{"compound": "bulk self-diffusion of molybdenum", "method": "DFT-r2SCAN", "remark": "this method missed its lab check", "migration barrier of the Mo self-interstitial [eV]": 0.04}